## Y on Cu's site in amorphous Cu50Ta50, mean over sites
r²SCAN results
remark: this method missed its lab check; a learned potential made the glass; only 1 site gave a value; sites were chosen for an easy hop of the host's atom
activation energy of the vacancy hop relative to Cu's own (barrier difference less binding): -0.63 eV